First-principles data

| formula | symmetry | system | functional | second-order elastic constant C33 [GPa] | second-order elastic constant C44 [GPa] | ν_H | longitudinal sound velocity v_l (polycrystalline) [km s⁻¹] | speed of sound (shear waves, polycrystal) [km s⁻¹] | Debye temperature from elastic constants [K] |
|---|---|---|---|---|---|---|---|---|---|
| Al3Ir2Nb | P4/mmm, #123 | on the lattice of NbNi2Al3 | DFT-r2SCAN | 378.6 | 186.7 | 0.280 | 6.525 | 3.606 | 505.0 |
| Cd2SeTe | P3m1, #156 | - | DFT-r2SCAN | 74.92 | 11.92 | 0.357 | 3.370 | 1.587 | 167.5 |
| Cs3SeO4F | I4/mcm, #140 | - | DFT-PBEsol | 44.11 | 15.97 | 0.285 | 3.007 | 1.650 | 196.0 |
| CdGeN2 (cadmium germanium nitride) | I-42d, #122 | - | DFT-r2SCAN | 184.4 | 109.5 | 0.304 | 6.219 | 3.297 | 465.0 |